Simulation summary

r²SCAN gives a neutral Al vacancy (10-fold site) in Ag2Cu3Al8 in No. 65 (26 atoms per supercell) a D(E) averaged from about 0.4 eV below to about 0.4 eV above E_F of 0.255 states/eV per atom. r²SCAN gives a substitutional Pb impurity at the Sb site (site 2 of 2) in a sheet of InSbSe (1 of 12 replaced) an energy of substitution of 0.95 eV. r²SCAN gives Mg4LaIr2 in No. 136 a D(E) averaged from about 0.4 eV below to about 0.4 eV above E_F of 0.392 states/eV per atom. optB86b-vdW predicts that a film, in (11-20) orientation, of CdInPSe (roughly 8 angstroms thick, using the ordered phase's crystallographic axes, outermost phosphorus atoms replaced by antimony) has a conduction band minimum below the vacuum level of 4.00 eV. r2SCAN+SOC gives Ba substituting for La (14-fold site) in LaRhSn2 in C2/m (1 in 8) (remark: doubtful: it includes the strain energy of another functional's geometry) an energy of substitution of 0.73 eV. r²SCAN gives a (100) slab of Co4Ni8Cu in No. 12 (11.6 Å thin film) an average distance from each atom to its closest neighbor of 2.395 Å, a distance between the top and bottom atomic planes of the slab of 10.98 Å and a shortest interatomic contact of 2.319 Å. HSE06 predicts that a (010) slab of NaSnF2Br in No. 11 (6.1 Å thin film) has an ionisation energy of 6.12 eV. HSE06 gives a neutral Cu-on-Au antisite defect in Cs4AuCuAs2 in No. 12 (32 atoms per supercell) a calculated largest energy gap near the Fermi level of 1.596 eV and a calculated highest occupied to lowest unoccupied eigenvalue gap of 1.596 eV. HSE06 predicts that a neutral Pt vacancy (site 3 of 3) in Pt5Sn in No. 12 (36-atom simulation cell, Pt-rich chemical potentials) (remark: doubtful: it includes the strain energy of another functional's geometry) has a formation energy E_f of 0.70 eV. HISS gives the (001) surface of Ag5In2Sn2 in P-1 (11.2 Å film) a D(E) averaged from about 0.2 eV below to about 0.2 eV above E_F of 0.278 states/eV per atom. r²SCAN gives NaAgAl2Se4 in No. 82 (remark: doubtful: the cell and its end members may not have kept one structure) an energy relative to the composition-weighted average of AgAlSe2 and NaAlSe2 in their I-42d forms of 12.10 meV/atom. HSE06 predicts that a neutral Pd vacancy (11-fold site) in TiPd5Si in No. 123 (28 atoms per supercell) has a D(E) averaged from about 0.4 eV below to about 0.4 eV above E_F of 0.401 states/eV per atom. PBEsol predicts that the (001) surface of β-LiSn in I41/amd (4.3 Å film) has a surface energy per unit area of 0.56 J/m^2. LDA predicts that a (10-10) slab of delafossite silver aluminate in No. 166 (6.7 Å thin film) has a work function Φ of 5.61 eV. rVV10 gives a neutral Se vacancy (site 2 of 7) in TaW3SSe7 in No. 8 (24 atoms per supercell) a D(E) averaged from about 0.4 eV below to about 0.4 eV above E_F of 0.165 states/eV per atom. r²SCAN gives YZnPO in No. 12 (remark: doubtful) a m_e* of 0.76 m₀.